Calculated properties

We ran r²SCAN+rVV10 on Ge-fresnoite (Ba2TiGe2O8) in P4bm, no. 100 and found that its strength of the strongest infrared line is 2084 km/mol per formula unit, its strength per volume of all the infrared lines is 43.57 km/mol per Å³, its share of the strongest infrared line in the strength of all is 24 % and its highest vibration at Γ, without the longitudinal shift is 902 cm⁻¹.